Calculations on Hg3Ta2O2F8 (P-1) with r²SCAN+rVV10 yield a volume of 16.2 Å³/atom.
Calculations on rhombohedral Sc2Tc3Ru (R-3m) with DFT (r2SCAN) yield a net magnetization of 0.00 μ_B/atom.